DFT results

With r²SCAN+D3(BJ), we obtain for HfZrTiS6 in Cm, No. 8 a shortest distance from Zr to its first shell of neighbours of 2.532 Å and a longest distance from Zr to its first shell of neighbours of 2.582 Å. Calculations on ZrTi2O6 in Cm, No. 8 with r²SCAN yield a shortest distance from Zr to its first shell of neighbours of 2.050 Å and a longest distance from Zr to its first shell of neighbours of 2.358 Å.